Simulation summary

| crystal | system | theory | remark | reaction energy from total electronic energies [eV] | free energy of reaction, ΔG_r, at 200 °C and a partial pressure of 1 bar for each gas [eV] | free energy of reaction, ΔG_r, at 300 °C and a partial pressure of 1 bar for each gas [eV] | free energy of reaction, ΔG_r, at 400 °C and a partial pressure of 1 bar for each gas [eV] |
|---|---|---|---|---|---|---|---|
| the reaction Mo(PF3)6(g) + 6 H2(g) → Mo(s) + 4 PF3(g) + 2 PH3(g) + 6 HF(g) | - | RPBE//rev-vdW-DF2 | this method missed its lab check, putting depositions too far uphill | 3.88 | -0.52 | -1.45 | -2.36 |
| reaction MoCl5(g) + 13/4 SiH3CH3(g) → MoSi2(s) + 5/4 SiCl4(g) + 13/4 H2(g) + 13/4 CH4(g) | - | r2SCAN+rVV10//rev-vdW-DF2 | this method missed its lab check, putting depositions too far uphill | -6.06 | -7.41 | -7.69 | -7.98 |
| reaction Co(acac)3(g) + 3 Al(CH3)2Cl(g) → CoAl(s) + 1/2 AlCl3(g) + 3/2 AlCl(g) + 21/4 C2H4(g) + 6 CO(g) + 9/2 CH4(g) | acac: acetylacetonate | RPBE//rev-vdW-DF2 | this method missed its lab check, putting depositions too far uphill | 7.09 | -3.18 | -5.12 | -7.03 |
| the reaction Ru(cymene)(chd)(g) → Ru(s) + 21/2 C(s) + 11/2 CH4(g) | chd: 1,3-cyclohexadiene, cymene: p-cymene | optB88-vdW//rev-vdW-DF2 | this method missed its lab check, putting depositions too far uphill | -5.72 | -8.81 | -9.38 | -9.93 |
| the reaction IrF6(g) + 3 CH3CH2I(g) → Ir(s) + 3 C2H2(g) + 6 HF(g) + 3 HI(g) | - | RPBE//rev-vdW-DF2 | this method missed its lab check, putting depositions too far uphill | 3.25 | -2.97 | -4.10 | -5.24 |
| the reaction RuO4(g) + 1/3 (CH3)3CNH2(g) → Ru(s) + 4/3 CO2(g) + 1/3 NH3(g) + 4/3 H2O(g) | - | rev-vdW-DF2 | this method missed its lab check, putting depositions too far uphill | -4.63 | -5.80 | -6.05 | -6.29 |
| reaction Ru(C6H6)(chd)(g) + SiH3CH3(g) → RuSi(s) + 13/6 C6H6(g) + 7/2 H2(g) | chd: 1,3-cyclohexadiene | r2SCAN+rVV10//rev-vdW-DF2 | this method missed its lab check, putting depositions too far uphill | -1.43 | -3.95 | -4.38 | -4.81 |
| reaction Rh(CH2CHCH2)3(g) + 9 (CH3)2NNH2(g) → Rh(s) + 9 CH3NCH2(g) + 9 HCN(g) + 33/2 H2(g) | - | optB88-vdW//rev-vdW-DF2 | this method missed its lab check, putting depositions too far uphill | 14.55 | -6.86 | -10.36 | -13.91 |
| the reaction TiCl4(g) + 7/2 [AlH(CH3)2]2(g) → TiAl2(s) + 4 Al(CH3)2Cl(g) + AlH2(CH3)(g) + 5 CH4(g) | - | optB88-vdW//rev-vdW-DF2 | this method missed its lab check, putting depositions too far uphill | -0.92 | -4.26 | -4.98 | -5.67 |
| reaction RuCp2(g) + Al(CH3)3(g) + 1.265 H2(g) → RuAl(s) + 37/17 CpH(g) + 36/17 CH4(g) | - | rev-vdW-DF2 | this method missed its lab check, putting depositions too far uphill | -2.18 | -2.56 | -2.67 | -2.78 |
| the reaction 10/3 TaSi2(s) + TaCp(CO)4(g) → 2 SiO2(s) + 14/3 SiC(s) + 13/3 TaC(s) + 5/2 H2(g) | - | optB88-vdW//rev-vdW-DF2 | this method missed its lab check, putting depositions too far uphill | -16.70 | -16.98 | -16.91 | -16.85 |
| the reaction 2 CoCp(CO)2(g) + 1/2 Si2Cl6(g) + 5/2 H2(g) → Co2Si(s) + 2 CpH(g) + 4 CO(g) + 3 HCl(g) | - | rev-vdW-DF2 | this method missed its lab check, putting depositions too far uphill | 4.34 | 1.32 | 0.72 | 0.13 |
| the reaction 7 Al(CH3)3(g) + TiI4(g) → Al3Ti(s) + 4 AlI(g) + 21 CH3(g) | - | optB88-vdW//rev-vdW-DF2 | this method missed its lab check, putting depositions too far uphill | 42.30 | 29.50 | 27.24 | 24.99 |
| the reaction 1/2 Co2(CO)8(g) + 2/3 Si3H8(g) → CoSi2(s) + 4 CO(g) + 8/3 H2(g) | - | optB88-vdW//rev-vdW-DF2 | this method missed its lab check, putting depositions too far uphill | 1.53 | -2.07 | -2.75 | -3.42 |
| reaction Ni(dmap)2(g) + 2/3 Si3H8(g) → NiSi2(s) + 2 CH3N(CH3)CH2C(CH3)O(g) + 11/3 H2(g) | dmap: 1-dimethylamino-2-propoxide | optB88-vdW//rev-vdW-DF2 | this method missed its lab check, putting depositions too far uphill | -0.12 | -3.33 | -3.90 | -4.48 |
| the reaction 3 [AlH(CH3)2]2(g) + 1/2 [ScBr3]2(g) → Al3Sc(s) + 3 Al(CH3)2Br(g) + 6 CH4(g) | - | r2SCAN+rVV10//rev-vdW-DF2 | this method missed its lab check, putting depositions too far uphill | -2.15 | -4.93 | -5.56 | -6.17 |
| reaction 17/2 CoSi2(s) + Co(CH2CHCH2)(CO)3(g) → 19/2 CoSi(s) + 3/2 SiO2(s) + 6 SiC(s) + 5/2 H2(g) | - | r2SCAN+rVV10//rev-vdW-DF2 | this method missed its lab check, putting depositions too far uphill | -12.51 | -12.58 | -12.50 | -12.42 |
| reaction Ti(N(CH3)2)4(g) + 2 SiCl4(g) + 2 H2(g) → TiSi2(s) + 4 CH3NCH2(g) + 8 HCl(g) | - | rev-vdW-DF2 | this method missed its lab check, putting depositions too far uphill | 10.85 | 5.22 | 4.18 | 3.14 |
| reaction 3/13 Al3Ti(s) + Ti(CH3)Cl3(g) → 9/13 AlCl3(s) + TiC(s) + 3/13 TiCl4(g) + 3/2 H2(g) | - | optB88-vdW//rev-vdW-DF2 | this method missed its lab check, putting depositions too far uphill | -1.78 | -1.97 | -1.97 | -1.96 |
| the reaction 3 Ir(acac)3(g) + 5 SiH3CH3(g) → Ir3Si5(s) + 9 CH3CHCH2(g) + 9 CH2CO(g) + 1/4 C2H4(g) + 9/2 CO2(g) + 10 H2(g) | acac: acetylacetonate | rev-vdW-DF2 | this method missed its lab check, putting depositions too far uphill | 10.88 | -9.52 | -13.27 | -17.01 |
| reaction 2 CoCp2(g) + 9 AlH3(N(CH3)3)(g) → Co2Al9(s) + 9 N(CH3)3(g) + 10 C2H4(g) + 7/2 H2(g) | - | rev-vdW-DF2 | this method missed its lab check, putting depositions too far uphill | -4.75 | -11.50 | -13.09 | -14.66 |
| reaction Ni(iPr-dad)2(g) + Al(CH3)3(g) → NiAl(s) + 5 CH3CCH(g) + 4 HCN(g) + 17/2 H2(g) | iPr-dad: 1,4-diisopropyl-1,4-diazabutadiene | rev-vdW-DF2 | this method missed its lab check, putting depositions too far uphill | 17.94 | 4.64 | 2.37 | 0.09 |
| reaction 4 CoSi(s) + [CoCl2]2(g) → 3 Co2Si(s) + SiCl4(g) | - | rev-vdW-DF2 | this method missed its lab check, putting depositions too far uphill | -3.64 | -3.27 | -3.19 | -3.11 |
| the reaction NiCp2(g) + 3 SiH2Cl2(g) → NiSi(s) + 2 SiCl2(g) + 5 C2H2(g) + 2 H2(g) + 2 HCl(g) | - | optB88-vdW//rev-vdW-DF2 | this method missed its lab check, putting depositions too far uphill | 12.68 | 7.00 | 5.94 | 4.88 |
| the reaction 3/4 NiSi(s) + SiH3Cl(g) → 3/4 NiSi2(s) + 1/4 SiCl4(g) + 3/2 H2(g) | - | RPBE//rev-vdW-DF2 | not checked against measurements | -0.02 | -0.36 | -0.42 | -0.48 |
| reaction 3 Rh(acac)3(g) + 8 SiH2I2(g) → Rh3Si4(s) + 4 SiI4(g) + 9 CH3CCH(g) + 9 CH2CO(g) + 7/2 H2(g) + 9 H2O(g) | acac: acetylacetonate | rev-vdW-DF2 | this method missed its lab check, putting depositions too far uphill | 22.49 | 2.82 | -0.94 | -4.66 |
| reaction IrH(PF3)4(g) + 2 SiH2I2(g) → IrSi(s) + SiI4(g) + 4 PF3(g) + 5/2 H2(g) | - | RPBE//rev-vdW-DF2 | this method missed its lab check, putting depositions too far uphill | 0.52 | -2.73 | -3.34 | -3.94 |
| reaction 14/3 WSi2(s) + W((CH3)3CN)2(N(CH3)2)2(g) → Si3N4(s) + 19/3 SiC(s) + 17/3 WC(s) + 15 H2(g) | - | rev-vdW-DF2 | this method missed its lab check, putting depositions too far uphill | -4.78 | -15.00 | -16.43 | -17.90 |
| the reaction Ta((CH3)3CN)(N(CH3)2)3(g) + 6 Al(CH3CH(CH2)CH3)3(g) → Al3Ta(s) + 3 Al(CH3CH(CH2)CH3)2(N(CH3)2)(g) + (CH3)3CNH2(g) + 5 CH3CH(CH3)CH3(g) + 7 CH3C(CH2)CH3(g) | - | r2SCAN+rVV10//rev-vdW-DF2 | this method missed its lab check, putting depositions too far uphill | -0.47 | -7.21 | -8.54 | -9.85 |
| W(CH3)6(g) → W(s) + 6 CH3(g) | - | RPBE//rev-vdW-DF2 | this method missed its lab check, putting depositions too far uphill | 6.42 | 2.11 | 1.33 | 0.56 |
| reaction Al(CH3)3(g) + 1/3 [CuI]3(g) → Cu(s) + Al(CH3)2I(g) + CH3(g) | - | RPBE//rev-vdW-DF2 | this method missed its lab check, putting depositions too far uphill | 0.97 | 0.50 | 0.41 | 0.33 |
| the reaction 2 Ni(Me-amd)2(g) + 1/2 Si2H6(g) → Ni2Si(s) + 4 CH3NC(CH3)NCH2(g) + 7/2 H2(g) | Me-amd: N,N'-dimethylacetamidinate | optB88-vdW//rev-vdW-DF2 | this method missed its lab check, putting depositions too far uphill | 2.03 | -1.91 | -2.59 | -3.28 |